At the DFT-PBE level, a 2D sheet of ClI₂P₃Zn₆ (remark: doubtful: it includes the strain energy of another functional's geometry) shows a mixing enthalpy ΔH_mix with respect to Zn₂PI and Zn₂PCl in the same 2D structure of -8.671 meV per atom.